Simulation summary

Compound & Symmetry & Case & Functional & Remark & Result & expt. \\
\hline
W$_{2}$SSe$_{2}$Te & No. 8 & isolated sheet, 1 monolayer & LDA & doubtful: it includes the strain energy of another functional's geometry & ΔE$_{f}$ -0.52 eV atom⁻¹ & - \\
spinel Rh$_{2}$MgO$_{4}$ & No. 227 & - & r²SCAN & doubtful: it includes the strain energy of another functional's geometry & ΔE$_{f}$ -1.53 eV atom⁻¹ & - \\
GaIn$_{5}$P$_{2}$As$_{4}$ & No. 6 & lead replacing indium (PbIn) (site 3 of 5), 1 out of 10 & PBE & - & calculated E$_{LUMO}$ − E$_{HOMO}$ 0.000 eV & - \\
WTaS$_{4}$ & No. 8 & isolated sheet, 1 monolayer & rVV10 & - & mean density of states in a window of roughly ±0.2 eV centred on E$_{F}$ 0.414 states/eV per atom & - \\
mercury(II) telluride & - & (110) slab, thickness ≈ 12 Å & PBE & - & VBM depth below vacuum 4.72 eV & - \\
zirconium silicon sulfide & No. 129 & neutral silicon vacancy (VSi), -2.4% biaxial strain in the (001) plane, 24-atom supercell & PBEsol & - & average outward displacement of the defect's nearest neighbors -0.074 Å; largest host-atom relaxation distance 0.074 Å & - \\
GeSi$_{2}$N$_{4}$ (010) & No. 11 & 4.5 Å thick & HSE06@PBE & - & calculated lowest direct band-gap energy E$_{dir}$ 1.884 eV & - \\
ZnCdTe$_{2}$ (11$\bar{2}$0) & No. 160 & 6.6 Å thick & LDA & - & electron affinity χ 3.84 eV & - \\
ZrOS & P213 & N substituting for O, 1 in 8 & SevenNet-0 (machine-learned potential) & - & substitution energy 3.73 eV & - \\
orthorhombic SnAg$_{3}$ (100) & - & 9.6 Å thick & PET-OMat-S (machine-learned potential) & - & surface energy σ 0.53 J m⁻² & - \\
HgCdPCl & No. 160 & - & PET-MAD-S 1.6+D3(BJ) (machine-learned potential) & - & incompressibility 35 GPa & - \\
SnGeSb$_{2}$Te$_{5}$ & No. 8 & neutral interstitial tellurium (Te$_{\mathrm{i}}$), 36 atoms/cell & PBEsol & - & largest host-atom relaxation distance 0.251 Å & - \\
MoVSTe$_{3}$ & No. 156 & neutral sulfur on the molybdenum site (S$_{\mathrm{Mo}}$), 24-atom cell, chemical potentials of the pure elements & rVV10 & - & energy of formation 3.82 eV & - \\
Si2CGe & R3m & Ga substituting for Si (next to 4 C), 1 in 16 & PBE & - & a-axis lattice constant 3.462 Å; length of lattice vector c 35.86 Å; average distance from the impurity site to the 4 nearest atoms 2.154 Å; relative change in volume per atom 1.151 % & - \\
Sn$_{3}$MgO$_{4}$ & No. 38 & isolated sheet, 2-layer slab & HSE06@PBE & - & calculated band gap 2.03 eV & - \\
TiPdSi2 & P21/m & (100) surface, 9.7 Å film & PBEsol & - & mean NN distance 2.434 Å; film thickness (nucleus to nucleus) 8.293 Å; shortest interatomic distance d$_{min}$ 2.368 Å & - \\
Sc4GaN5 & R-3m & Ge substituting for Ga, 1 in 4 & PBEsol & - & a-axis lattice constant 3.132 Å; length of lattice vector c 38.10 Å; average distance from the impurity site to the 6 nearest atoms 2.103 Å; relative change in volume per atom -0.389 % & - \\
Al$_{2}$GaScN$_{4}$ & No. 99 & - & r²SCAN & - & calculated lowest direct band-gap energy E$_{dir}$ 1.219 eV & - \\
TiZr$_{2}$N$_{3}$ & No. 164 & iron replacing titanium (FeTi), 1 out of 4 & PBEsol & - & a-axis lattice constant 3.162 Å; length of lattice vector c 7.627 Å; average distance from the impurity site to the 6 nearest atoms 2.216 Å; relative change in volume per atom 0.151 % & - \\
tetragonal BaCaNb$_{2}$O$_{6}$ & P4mm & - & PBE & - & mean density of states in a window of roughly ±0.4 eV centred on E$_{F}$ 0.276 states/eV per atom & - \\
NiAs-type molybdenum mononitride (10$\bar{1}$0) & - & 5.0 Å thick & PET-MAD-S 1.6 (machine-learned potential) & - & surface energy σ 0.72 J m⁻² & - \\
Sn$_{2}$ZnO$_{5}$ (001) & No. 63 & 15.4 Å thick & PBE & doubtful: it includes the strain energy of another functional's geometry & surface energy σ 1.46 J m⁻² & - \\
hcp Au & P63/mmc & (0001) surface, 9.6 Å film & LDA & doubtful: it includes the strain energy of another functional's geometry & surface energy σ 1.17 J m⁻² & Au (Fm-3m): mean surface energy 1.41 J/m² (at melting point, in vacuum, zero creep) \\
β-iron monoboride (001) & - & 5.9 Å thick & PBEsol & - & mean density of states in a window of roughly ±0.2 eV centred on E$_{F}$ 0.606 states/eV per atom; spin polarization near E$_{F}$ -50.20 %; max. atomic spin moment m$_{s}$ 1.944 μ_B & - \\